Computed values

Within r²SCAN, MgRh2Bi (P4/mmm) is found to have an interband ε2 (0.5 eV) of 28, an interband ε2 (0.75 eV) of 29, an interband ε2 (1 eV) of 19, an interband ε2 (1.25 eV) of 19, an interband ε2 (1.5 eV) of 17 and an interband ε2 (2 eV) of 20.
Sr2Cu2Sn (C2/c) was studied in r²SCAN, where its interband ε2 (3 eV) equals 7.7 and its interband ε2 (5 eV) equals 5.5.
Zr<sub>3</sub>Ni<sub>2</sub>RuGa<sub>3</sub> (P-62m) was studied in r²SCAN, where its interband ε2 (3 eV) equals 22 and its interband ε2 (5 eV) equals 8.9.
MgHfIr<sub>2</sub> (P4/mmm) was studied in r²SCAN, where its interband ε2 (0.5 eV) equals 67, its interband ε2 (0.75 eV) equals 43, its interband ε2 (1 eV) equals 36, its interband ε2 (1.25 eV) equals 36, its interband ε2 (1.5 eV) equals 34 and its interband ε2 (2 eV) equals 24.